DFT results

| crystal | space group | functional | remark | formation energy referenced to the P1 phases of HgI2Cl and HgI2Br [meV atom⁻¹] |
|---|---|---|---|---|
| Hg2I4BrCl | P1 | HSEsol | doubtful: it includes the strain energy of another functional's geometry | 0.247 |